First-principles data

- La2Ni4GeSb3 (P4mm), (112) surface, no spin: r2SCAN specific surface energy 0.90 J/m^2
- CdRh₂Si (P4/mmm, #123), (103) facet: r2SCAN specific surface energy 1.59 J/m^2
- HgIn4Se3 (Pmn21), (010) surface: r2SCAN+rVV10 specific surface energy 0.35 J/m^2
- La8MnIr24Ga15 (Cmm2), (001) surface: r2SCAN specific surface energy 1.81 J/m^2
- Mg₅O₃₀Ti₁₃ (Pm, #6), (010) facet: r2SCAN specific surface energy 1.05 J/m^2
- Al₇Ba₂Si (P4mm, #99), (103) facet: r2SCAN specific surface energy 0.81 J/m^2
- ScNi2Ge3 (I4/mmm), (001) surface, no spin: r2SCAN specific surface energy 0.64 J/m^2
- O₁₆Sn₇W (Immm, #71), (011) facet: PBEsol specific surface energy 0.91 J/m^2
- Al₄Ba₇Ge₉ (Fmm2, #42), (121) facet: r2SCAN specific surface energy 0.63 J/m^2
- PtSi₂₄Ta₁₁ (C2, #5), (112̄) facet: r2SCAN specific surface energy 1.89 J/m^2
- Ca₂MgO₆Te (P2₁/c, #14), (101) facet: r2SCAN+rVV10 specific surface energy 1.70 J/m^2
- BaCr₈O₃₂Sr₇ (P1, #1), (111) facet, non-spin-polarized: r2SCAN specific surface energy 0.36 J/m^2
- In₂S₂Se (I4₁md, #109), (100) facet: r2SCAN+rVV10 specific surface energy 0.58 J/m^2
- Ti4Ni4Si7 (I4/mmm), (411) surface, no spin: r2SCAN specific surface energy 2.12 J/m^2
- AgInPo₄Zn₂ (I4̄2m, #121), (001) facet: r2SCAN+rVV10 specific surface energy 0.36 J/m^2
- Co₄MnS₈ (C2/m, #12), (111̄) facet: r2SCAN specific surface energy 0.51 J/m^2